Computed values

Cl substituting for Al at the Σ9 (221)[1-10] symmetric tilt grain boundary in CsCl-type RuAl, one solute atom per 0.80 nm² by PBEsol (remark: not checked against measurements) → lowest segregation energy, referenced to a substitutional site in bulk RuAl (negative values favour segregation) -0.87 eV